Calculated properties

silver oxide AgO (P4_2/mmc, tetragonal), neutral missing Ag atom, 32-atom supercell / PBE / DOS near EF (about ±0.4 eV): 0.483 states/eV per atom
intermetallic Ni2Al5 (R-3m, rhombohedral), substitutional Si on the Al site (site 2 of 3), site fraction 1/20 / PBEsol / a-axis length: 2.812 Å / c-axis lattice parameter: 42.43 Å / relative change in mean atomic volume: -0.614 %